First-principles data

Task: estimate the OFR2 result for Ni<sub>3</sub>IrAs<sub>3</sub>Se<sub>5</sub> (P1).
Answer: volumetric mass density 8.12 g/cm3 and DOS at the Fermi level 0.56 per eV per atom

Task: estimate the DFT-r2SCAN result for TaO<sub>2</sub>F (P4/mbm).
Answer: volumetric mass density 6.42 g/cm3, energy above the convex hull of competing phases 52 meV/atom and cohesive energy per atom 6.86 eV atom⁻¹

Task: estimate the r2SCAN+rVV10 result for In<sub>3</sub>SbSe<sub>3</sub> (P3m1).
Answer: volumetric mass density 5.49 g/cm3, energy above the convex hull of competing phases 12 meV/atom and cohesive energy per atom 3.24 eV atom⁻¹

In the lab, AcF3 (P-3c1) shows a density of 7.88 g/cm³ (printed as specific gravity).
Task: estimate the DFT-r2SCAN result for AcF<sub>3</sub> (P6<sub>3</sub>/mmc).
Answer: volumetric mass density 7.79 g/cm3, energy above the convex hull of competing phases 12 meV/atom and cohesive energy per atom 6.09 eV atom⁻¹

Q: What does DFT-r2SCAN give for AuScO<sub>2</sub> (R-3m)?
A: The volumetric mass density is 8.24 g/cm3 and the cohesive energy per atom is 5.71 eV atom⁻¹.

Q: What does r2SCAN+rVV10 give for W<sub>23</sub>Sn<sub>3</sub>Bi<sub>3</sub> (Pma2)?
A: The volumetric mass density is 15.94 g/cm3, the energy above the convex hull of competing phases is 54 meV/atom, the cohesive energy per atom is 7.23 eV atom⁻¹ and the DOS at the Fermi level is 0.40 per eV per atom.

Q: What does r2SCAN+rVV10 give for Na<sub>2</sub>Li<sub>2</sub>Ru<sub>7</sub>Ga<sub>2</sub>Al<sub>6</sub> (Cmcm)?
A: The volumetric mass density is 5.74 g/cm3, the energy above the convex hull of competing phases is 24 meV/atom, the cohesive energy per atom is 4.76 eV atom⁻¹ and the DOS at the Fermi level is 0.64 per eV per atom.

Task: estimate the DFT-r2SCAN result for La<sub>3</sub>NbO<sub>7</sub> (Cmcm).
Answer: volumetric mass density 6.27 g/cm3, energy above the convex hull of competing phases -33 meV/atom and cohesive energy per atom 7.04 eV atom⁻¹